formula; space group; case; method; ¹⁴N Fermi contact hyperfine constant [MHz]; dipolar hyperfine coupling T of ¹⁴N (A∥ = A_iso + 2T) [MHz]; ¹⁴N NQCC [MHz]; electric field gradient asymmetry parameter; Voronoi spin population of the atom [electrons]; l = 0 projected spin population in the atom's PAW sphere [electrons]
wurtzite AlN; No. 186; Sc–vacancy complex (ScAl–VN), charge 0, spin 1/2, about Cs symmetry, nucleus: N with 4 Al at 1.89 to 1.92 Å, 3.58 Å from the atom with the most spin, mean of 2 alike; HSE06; 5.70; 0.69; 0.44; 0.36; 0.014; 0.002